DFT results

We ran PBEsol+DMFT on a substitutional lead impurity at the germanium site in FeGe2 in #140 (1 in every 16 substituted) and found that its maximum PM-phase persistent d-shell moment is 1.048 μ_B and its maximum equal-time d-shell moment is 1.956 μ_B.
When YB6 in #221 is calculated with SCAN+rVV10, the density of states N(E) averaged over approximately E_F ± 0.2 eV is 0.119 states/eV per atom.
When a nanosheet of VOF2 in #44 (1 monolayer) is calculated with rev-vdW-DF2, the cleavage energy is 0.23 J/m^2.
We ran SevenNet-l3i5 (machine-learned potential) on the Mo4VSi3 (1 0 1) surface in #140 (4.3 Å thick film) and found that its E_surf is 1.89 J/m^2.
We ran MACE-MPA-0 (machine-learned potential) on BaZn2AlGe in I4mm (remark: without LO-TO splitting) and found that its highest phonon wavenumber at q = 0 (without LO–TO splitting) is 265 1/cm.
We ran BEEF-vdW on a neutral ruthenium vacancy defect in IrRuY4 in #15 (vs. pure elements, 24 atoms/cell) (remark: doubtful: it includes the strain energy of another functional's geometry) and found that its formation energy E_f is 1.84 eV.
We ran DFT (r2SCAN) on the Pt2IrNb3 (1 0 1) surface in #123 (10.9 Å thick film) and found that its E_surf is 2.79 J/m^2.
We ran DFT (PBEsol) on a substitutional iron impurity at the tantalum site (site 2 of 2) in Ta4SrO11 in #182 (1 in every 8 substituted) and found that its total spin moment m_s of the cell is 3 μ_B and its maximum site-projected spin moment is 2.132 μ_B.